* parallel bilayer BN on the sliding pathway with initial state Ab Bc and final state Ab Ca, P_⊥ = 0.5 GPa, sites bottom → top, anions uppercase: optB86b-vdW (remark: not checked against measurements; this method probably binds layers somewhat too strongly) sliding energy barrier 5.07 meV per unit cell, sliding barrier per area ΔE/A 0.928 meV Å⁻²
* α-In2Se3-structured In2S3 bilayer, face to face through the fourfold sides, AcBbA BcCaB → AcBbA CaAbC sliding, under -2% biaxial strain, stacking listed bottom to top, anions in uppercase: DFT-LDA (remark: not checked against measurements; a layer's own planes slip at some shifts, so it may keep its form only by symmetry; a change to the β form may be easier than sliding) sliding energy barrier 17.33 meV per unit cell, sliding barrier per area ΔE/A 1.424 meV Å⁻²
* a bilayer of GaSe-type Ga2SSe (S-Ga-Ga-Se from the bottom) sliding from AbbA BccB to AbbA CaaC stacking, sites lettered from the bottom, anions in capitals: r2SCAN+rVV10 (remark: not checked against measurements) sliding barrier (out of AbbA CaaC stacking) 12.36 meV per unit cell